Simulation summary

MACE-MPA-0 (machine-learned potential) run on trigonal BaBi2O6 [P-31m] finished: volume = 19 Å³ per atom